DFT results

We ran DFT-r2SCAN on orthorhombic Hf2B2O7 (Pnma) and found that its magnetic moment is 0.0 μB per atom.